Calculated properties

K$_2$AlF$_5$ [P4/mmm, No. 123] by r²SCAN (remark: without LO-TO splitting) → highest zone-center phonon frequency 638 cm⁻¹
BaIrF6 [R-3m] by r²SCAN (remark: has imaginary modes; without LO-TO splitting) → highest zone-center phonon frequency 623 cm⁻¹
Cu$_3$MnSe$_4$ [P-43m, No. 215] by r²SCAN (remark: without LO-TO splitting) → highest zone-center phonon frequency 282 cm⁻¹
BaLaF5 [P4/mmm] by r²SCAN (remark: without LO-TO splitting) → highest zone-center phonon frequency 396 cm⁻¹